Simulation summary

Crystal  Space group  Theory  Result
monoclinic Fe3Ti4O13  Cm  r2SCAN+U  net moment 0.25 μB/atom
orthorhombic VReB  Ima2  r²SCAN  bulk modulus 331 GPa